HSE06 hybrid DFT run on V_Ge near the SiO2/Si0.75Ge0.25(001) interface with Si0.75Ge0.25 coherently strained to Si, 0.5 Å into Si0.75Ge0.25 from interface no. 1, site having 1 Ge and 3 Si atoms as bonding partners (remark: one site in one model; one charge is only metastable; includes a wider rearrangement of the stack; a lower state of another sort isn't counted; this method missed its lab check) finished: ε(0/-2) − E_VBM, Si0.75Ge0.25 = 1.57 eV, (0/-2) charge transition level below the CBM of Si0.75Ge0.25 = -0.65 eV, Fermi level above the amorphous SiO2 VBM at which charge states 0 and -2 have equal formation energy = 5.31 eV, energy from the 0/-2 transition level up to the amorphous SiO2 CBM = 2.16 eV, ε(-1/-2) − E_VBM, Si0.75Ge0.25 = 1.53 eV, (-1/-2) charge transition level below the CBM of Si0.75Ge0.25 = -0.61 eV
HSE06 hybrid DFT run on interstitial H near the Si0.75Ge0.25/Si(001) interface, with the Si0.75Ge0.25 pseudomorphic, depth 4.1 Å in Si0.75Ge0.25 from interface 1, 1 Ge + 1 Si neighbours for q = +1, 1 Si for q = -1 (remark: one site in one model; this method missed its lab check) finished: ε(+1/-1) − E_VBM, Si0.75Ge0.25 = 0.46 eV, (+1/-1) charge transition level below the CBM of Si0.75Ge0.25 = 0.45 eV, ε(+1/-1) − E_VBM, Si = 0.72 eV, trap level depth E_c − E_t for the +1/-1 transition, relative to E_c of silicon = 0.40 eV
TASK run on Si dangling bond (backed by two Ge and one Si) with Al in place of the Si near the interface of HfO2/SiO2 on Si0.75Ge0.25(001) strained to Si, lower Si0.75Ge0.25 (001) face against SiO2, interface 4, 0.6 Å into Si0.75Ge0.25 (remark: one site in one model; one charge is only metastable; the defect moves or rebonds away from this site; the same calculation in HSE06 missed its lab check) finished: ε(-1/-2) − E_VBM, Si0.75Ge0.25 = -0.77 eV